Simulation summary

According to r²SCAN, LaYSc2Zn2In2 (P-4m2, #115) has a crystallographic density D_x of 5.869 g cm⁻³, an avg. NN distance r_NN of 3.112 Å, an a-axis lattice constant of 5.100 Å, a lattice parameter c of 7.378 Å, an average bond length from Y to its 8 closest atoms of 3.084 Å and an average bond length from La to its 8 closest atoms of 3.213 Å.
According to LDA, the Zr2GaC (11-20) surface (R-3m, #166) (8.2 Å film) has a DOS near E_F (about ±0.2 eV) of 0.698 states/eV per atom.
At the OFR2 level, a neutral platinum vacancy (V_Pt) (site 2 of 3) in TaRh6Pt5 (Cmmm, #65) (36-atom cell, from the pure elements) (remark: doubtful: it includes the strain energy of another functional's geometry) shows an E_f of 2.32 eV.
At the SCAN+rVV10 level, CsRb3Pt2Bi4 (Amm2, #38) (remark: doubtful: it includes the strain energy of another functional's geometry) shows a formation energy from the elements of -0.42 eV per atom.
At the r2SCAN+SOC level, gold-site indium (In_Au) in Nb3AuN (R-3m, #166) (1 in 7) shows a DOS near E_F (about ±0.4 eV) of 0.731 states/eV per atom.
According to r²SCAN, NiAs-type aluminium arsenide has a bulk modulus of 94 GPa. As measured, AlAs (P63/mmc) has a bulk modulus of 73 GPa (NiAs type, high-pressure phase, extrapolated to zero pressure, EDXD).
According to LDA, the ordered Ba0.8Sr0.2Zn (101) surface (P4/mmm, #123) (11.6 Å film) (remark: doubtful) has a DOS near E_F (about ±0.2 eV) of 0.763 states/eV per atom.
According to r²SCAN, titanium-site copper (Cu_Ti) in B11 TiAu (P4/nmm, #129) (1 in 16) has a DOS near E_F (about ±0.4 eV) of 0.652 states/eV per atom.
At the r²SCAN level, the HgZn2Te3 (010) surface (Imm2, #44) (6.6 Å film) shows a surface energy γ of 0.32 J/m2.
According to SevenNet-0 (machine-learned potential), a neutral cadmium vacancy (V_Cd) (site 3 of 3) in MgCd3Zn2O6 (Pm, #6) (24-atom cell, from the pure elements) has an E_f of 4.57 eV.
According to PET-MAD-S 1.6 (machine-learned potential), PdAu4SnAs2 (Immm) has a Hill shear modulus of 7.46 GPa, a Young's modulus (Voigt–Reuss–Hill average) of 21.88 GPa, a highest phonon frequency at q = 0 for the cell used in the calculation of 175.4 cm⁻¹, a ν_VRH of 0.466, a v_L (polycrystal) of 3.068 km/s and a polycrystalline transverse sound velocity of 0.774 km/s.
According to rVV10, Sb substituting for W in W2MoReS8 (Imm2) (1 in 4) has a ΔE_sub of 4.85 eV.
According to r²SCAN, BaSr2Ca3 (P4/mmm, #123) has an a-axis lattice constant of 4.757 Å and a lattice parameter c of 13.56 Å.
According to PET-OMAD-S (machine-learned potential), Ta5WPt2 (P-4m2, #115) has a Hill shear modulus of 94.09 GPa, a Young's modulus (Voigt–Reuss–Hill average) of 249.2 GPa, a highest phonon frequency at q = 0 for the cell used in the calculation of 253.5 cm⁻¹, a ΔE_mix vs. Pm-3n W3Pt and Pm-3n Ta3Pt of -4.491 meV per atom, a ν_VRH of 0.324 and a v_L (polycrystal) of 4.426 km/s.
At the LDA level, the (101) surface of KRh2P2 (I4/mmm) (3.7 Å film) shows a vacuum work function of 4.49 eV.
According to MACE-MPA-0 (machine-learned potential), CoNiCu2 (P2/m, #10) has a Hill shear modulus of 77.21 GPa, a Young's modulus (Voigt–Reuss–Hill average) of 201.2 GPa and a ν_VRH of 0.303.
At the HSE level, germanium-site vanadium (site 2 of 2) in ordered Sn0.25Ge0.75O2 (C2/m, #12) (1 in 9) shows a ΔE_sub of -2.69 eV.
According to GGA-PBEsol, MgGaAlSe3Te (P1) has a formation energy from the elements of -0.75 eV per atom.
According to GGA-PBEsol, LiFeAl2O6 (C2/m, #12) (remark: not the ground state) has a largest single-site spin moment (m_max) of 2.323 μ_B.
According to r2SCAN+rVV10, VPt8 (I4/mmm) has an average volume per atom of 14.8 Å³ per atom.
According to MS-PBEl, ZrRhCuIn (F-43m) has a DOS near E_F (about ±0.2 eV) of 0.678 states/eV per atom and a Fermi velocity averaged over the Fermi surface of 3.747 10⁵ m/s.
At the HSE level, K2CdSiTe4 (I-42m, #121) shows an average volume per atom of 34.0 Å³ per atom.
According to GGA-PBEsol, titanium-site zinc (Zn_Ti) (6-fold site) in Ti3C2Si (P6_3/mmc, #194) (1 in 24) has a DOS near E_F (about ±0.4 eV) of 0.288 states/eV per atom.
According to vdW-DF-C09, a (10-11)-oriented surface of potassium tantalum oxide (KTaO3) (R-3, #148) (13.6 Å film) has a theoretical energy band gap of 4.37 eV. In experiments on bulk KTaO3 (perovskite, Pm-3m), the band gap is 3.6 eV.
According to HSE, a neutral zinc vacancy (V_Zn) (next to 1 Se and 3 Te) in Zn5SSe2Te2 (Cm, #8) (30-atom cell, from the pure elements) (remark: doubtful: it includes the strain energy of another functional's geometry) has an E_f of 3.28 eV.
According to AK13, orthorhombic AGS has an electron band mass of 0.32 m_0.
At the r2SCAN+D3(BJ) level, a neutral Te-on-Mo antisite in WMoS3Te (R3m) (54-atom cell) shows a mean radial displacement of the defect's first coordination shell (positive outward) of 0.202 Å and a largest displacement magnitude among host-lattice atoms of 0.329 Å.
According to r2SCAN+rVV10+SOC, the Ta3Al (010) surface (Cmcm, #63) (14.2 Å film) (remark: doubtful: it includes the strain energy of another functional's geometry) has a surface energy γ of 3.03 J/m2.
According to AK13, bismuth-site titanium (Ti_Bi) in Zn2BiVO6 (P-1, #2) (1 in 4) has a total spin moment per cell of 1 μ_B and a largest single-site spin moment (m_max) of 0.934 μ_B.
At the r²SCAN level, the V7W2Mo2 (100) surface (C2/m, #12) (10.8 Å film) shows a vacuum work function of 3.45 eV.
At the HSE level, the RhNi (100) surface (I4_1/amd, #141) (3.6 Å film) shows a theoretical energy band gap of 0.00 eV.
According to HSE, the (010) surface of CoPt2Ge4 (C2/m) (8.3 Å film) has a DOS near E_F (about ±0.2 eV) of 0.321 states/eV per atom.